Computed values

## KFeCl3 (Pnma), (001) surface, 14.2 Å film
DFT (PBEsol) results
mean nearest-neighbour distance: 2.533 Å
distance between the top and bottom atomic planes of the slab: 12.86 Å
separation of the closest pair of atoms: 2.316 Å

## ZrTe₂ (zirconium ditelluride) (P3̄m1), freestanding sheet, number of layers: 2
PBE+D3(BJ) results
mean nearest-neighbour distance: 2.891 Å
thickness d from the bottommost to the topmost atom: 10.27 Å
average interlayer spacing: 6.603 Å

## GeSc₂SeTe₃ (Imm2), (100) surface, 8.7 Å thick film
DFT (PBE) results
mean nearest-neighbour distance: 2.722 Å
distance between the top and bottom atomic planes of the slab: 6.622 Å
separation of the closest pair of atoms: 2.552 Å

## Cd₂Se₂SnTe (P3̄m1), (112̄0) surface, 4.2 Å thick film
DFT (PBEsol) results
mean nearest-neighbour distance: 2.650 Å
distance between the top and bottom atomic planes of the slab: 2.900 Å
separation of the closest pair of atoms: 2.613 Å

## KMo₃S₃ (P6₃/m), (0001) surface, 6.6 Å thick film
DFT-LDA results
mean nearest-neighbour distance: 2.504 Å
distance between the top and bottom atomic planes of the slab: 4.313 Å
separation of the closest pair of atoms: 2.403 Å

## Al₅As₂P₃ (R3m), (112̄0) surface, 3.9 Å thick film
DFT (PBEsol) results
mean nearest-neighbour distance: 2.329 Å
distance between the top and bottom atomic planes of the slab: 2.599 Å
separation of the closest pair of atoms: 2.293 Å

## AlGaN₃Sc (I4mm), (110) surface, 6.5 Å thick film
DFT (PBEsol) results
mean nearest-neighbour distance: 2.029 Å
distance between the top and bottom atomic planes of the slab: 4.434 Å
separation of the closest pair of atoms: 1.959 Å

## AlAsGa₃P₃ (R3m), (112̄0) surface, 5.8 Å thick film
DFT (PBEsol) results
mean nearest-neighbour distance: 2.352 Å
distance between the top and bottom atomic planes of the slab: 4.531 Å
separation of the closest pair of atoms: 2.320 Å

## Pt₂S₃Se, freestanding sheet
DFT (PBEsol) results
mean nearest-neighbour distance: 2.394 Å
thickness d from the bottommost to the topmost atom: 2.599 Å
unit cell dimension a: 3.571 Å
b-axis length: 6.189 Å
average distance from S to its 3 nearest neighbors: 2.384 Å
average distance from Se to its 3 nearest neighbors: 2.481 Å

## BCsNa₂O₃, (100)-oriented film, ~9 Å thick, outermost O replaced by S
DFT (PBE) results
mean nearest-neighbour distance: 1.969 Å
thickness d from the bottommost to the topmost atom: 9.656 Å
d_NN between a substituted site and the rest of the film: 1.966 Å

## AgIrLa₂Sb₂ (R3m), (112̄0) surface, 7.1 Å thick film
DFT (PBE) results
mean nearest-neighbour distance: 2.754 Å
distance between the top and bottom atomic planes of the slab: 6.162 Å
separation of the closest pair of atoms: 2.552 Å

## ZrS₂ (zirconium disulfide) (P2₁/c), (010) surface, 12.7 Å thick film
DFT (PBEsol) results
mean nearest-neighbour distance: 2.468 Å
distance between the top and bottom atomic planes of the slab: 11.37 Å
separation of the closest pair of atoms: 2.337 Å

## PdPtBr2Cl2, sheet
DFT (PBEsol) results
mean nearest-neighbour distance: 2.332 Å
thickness d from the bottommost to the topmost atom: 5.181 Å
unit cell dimension a: 6.427 Å
b-axis length: 8.188 Å
average distance from Cl to its 2 nearest neighbors: 2.289 Å
average distance from Br to its 2 nearest neighbors: 2.430 Å

## AgIn₄Ni (I422), (100) surface, 13.3 Å thick film
DFT (PBEsol) results
mean nearest-neighbour distance: 2.683 Å
distance between the top and bottom atomic planes of the slab: 12.03 Å
separation of the closest pair of atoms: 2.582 Å

## AuCoMoTi (P4mm), (110) surface, 9.0 Å thick film
DFT (PBE) results
mean nearest-neighbour distance: 2.529 Å
distance between the top and bottom atomic planes of the slab: 6.957 Å
separation of the closest pair of atoms: 2.363 Å

## La3Ga (Pm-3m), (111) surface, 14.3 Å film
DFT (PBE) results
mean nearest-neighbour distance: 3.324 Å
distance between the top and bottom atomic planes of the slab: 11.44 Å
separation of the closest pair of atoms: 3.253 Å

## Si₂TiZr (Pmn2₁), (100) surface, 5.6 Å thick film
DFT (PBE) results
mean nearest-neighbour distance: 2.504 Å
distance between the top and bottom atomic planes of the slab: 3.919 Å
separation of the closest pair of atoms: 2.397 Å

## WP (tungsten phosphide) (I4₁md), (100) surface, 4.8 Å thick film
DFT (PBEsol) results
mean nearest-neighbour distance: 2.389 Å
distance between the top and bottom atomic planes of the slab: 3.513 Å
separation of the closest pair of atoms: 2.309 Å

## C₄Nb₃Ta (R3̄m), (112̄0) surface, 6.3 Å thick film
DFT (PBEsol) results
mean nearest-neighbour distance: 2.115 Å
distance between the top and bottom atomic planes of the slab: 4.702 Å
separation of the closest pair of atoms: 2.063 Å

## AlIn₂N₅Sc₂ (C2/m), (100) surface, 9.1 Å thick film
r2SCAN meta-GGA results
mean nearest-neighbour distance: 2.116 Å
distance between the top and bottom atomic planes of the slab: 8.184 Å
separation of the closest pair of atoms: 1.871 Å

## B19 TiPd (Pmma), (100) surface, 11.5 Å film
DFT (PBE) results
mean nearest-neighbour distance: 2.690 Å
distance between the top and bottom atomic planes of the slab: 9.113 Å
separation of the closest pair of atoms: 2.658 Å

## TiVO4 (P-421m), (100) surface, 9.1 Å film
DFT (PBEsol) results
mean nearest-neighbour distance: 1.826 Å
distance between the top and bottom atomic planes of the slab: 8.790 Å
separation of the closest pair of atoms: 1.742 Å

## MoW₄ (C2/m), (100) surface, 19.3 Å thick film
DFT (PBEsol) results
mean nearest-neighbour distance: 2.654 Å
distance between the top and bottom atomic planes of the slab: 17.65 Å
separation of the closest pair of atoms: 2.505 Å

## YCl (R-3m), sheet, 2 layers
PBE+D3(BJ) results
mean nearest-neighbour distance: 2.763 Å
thickness d from the bottommost to the topmost atom: 15.72 Å
average interlayer spacing: 9.355 Å

## CHf₂N (Pmmn), (010) surface, 4.6 Å thick film
DFT (PBE) results
mean nearest-neighbour distance: 2.206 Å
distance between the top and bottom atomic planes of the slab: 2.358 Å
separation of the closest pair of atoms: 2.168 Å

## orthorhombic nickel germanide (Pnma), (100) surface, 10.8 Å thick film
DFT (PBE) results
mean nearest-neighbour distance: 2.373 Å
distance between the top and bottom atomic planes of the slab: 10.06 Å
separation of the closest pair of atoms: 2.335 Å

## CHf₂NZr (R3m), (112̄0) surface, 8.1 Å thick film
r2SCAN meta-GGA results
mean nearest-neighbour distance: 2.141 Å
distance between the top and bottom atomic planes of the slab: 6.438 Å
separation of the closest pair of atoms: 2.010 Å

## TaWO4 (Cmmm), (010) surface, 3.6 Å film
DFT (PBE) results
mean nearest-neighbour distance: 1.977 Å
distance between the top and bottom atomic planes of the slab: 2.642 Å
separation of the closest pair of atoms: 1.919 Å

## Na2CdPb (F-43m), (110) surface, 10.6 Å film
DFT (PBE) results
mean nearest-neighbour distance: 3.149 Å
distance between the top and bottom atomic planes of the slab: 8.929 Å
separation of the closest pair of atoms: 3.077 Å

## cristobalite-like germanium diselenide (I4̄2d), (110) surface, 10.2 Å thick film
DFT (PBEsol) results
mean nearest-neighbour distance: 2.316 Å
distance between the top and bottom atomic planes of the slab: 10.05 Å
separation of the closest pair of atoms: 2.166 Å

## Bi₂Li₃Na₃ (P6̄m2), (112̄0) surface, 13.0 Å thick film
DFT (PBE) results
mean nearest-neighbour distance: 2.966 Å
distance between the top and bottom atomic planes of the slab: 11.23 Å
separation of the closest pair of atoms: 2.788 Å

## Pb₂SSe (P4mm), (110) surface, 9.2 Å thick film
DFT (PBEsol) results
mean nearest-neighbour distance: 2.825 Å
distance between the top and bottom atomic planes of the slab: 5.956 Å
separation of the closest pair of atoms: 2.721 Å